{"formula": "Zr at the Mo(110)/Ru(0001) coincidence interface", "case": "areal solute density 1/1.05 nm⁻², commensurate 15:16 surface cells, θ = 24.7°, ε(Ru) = 3%, 0.9%", "xc": "GGA-PBEsol", "remark": "the same calculation in r2SCAN missed its lab check; an idealized interface, with no sites tried inside the Ru", "Rice-Wang strengthening energy per solute atom (positive = strengthening, negative = embrittling), solute remaining on the Mo surface [eV]": -0.65}